HSE06 hybrid DFT predicts that the (10$\bar{1}$0) facet of hexagonal Cu$_5$Si (space group P$\bar{6}$2m) (3.8 Å thick film) has a D(E) averaged from about 0.2 eV below to about 0.2 eV above E$_F$ of 0.244 states/eV per atom. MACE-MPA-0 (machine-learned potential) predicts that neutral Pd$_{i}$ in rhombohedral PdZrF$_6$ (space group R$\bar{3}$) (32-atom supercell, referenced to the pure elements) has a formation energy of 2.26 eV.